Computed values

Calculations on InGaNSb [R3m] with DFT (PBEsol) yield a density of states within about 0.2 eV of the Fermi energy of 0.215 states/eV per atom.

With DFT (PBEsol), we obtain for Hg2Ga [P-62m] a formation enthalpy of 0.05 eV per atom.